r2SCAN run on LiRhHfO4 (space group Imma) finished: lattice thermal conductivity along the most conductive direction at 300 K (BTE, r2SCAN) = 14.87 W/(m K)
r2SCAN run on huntite-type GdGa3(BO3)4(10-11) surface finished: γ_surf = 0.90 J/m2
r²SCAN+rVV10 run on YBi3S6(0 0 1) surface (space group P2_1/m) finished: γ_surf = 0.42 J/m2
Ziman's formula (on r²SCAN's electron-phonon coupling, with PBEsol's spin-orbit correction) run on Pd4SnSb3 (space group Imm2) finished: r2SCAN phonon-limited temperature coefficient of resistivity α at 300 K with any correction for spin-orbit coupling = 0.344 % per K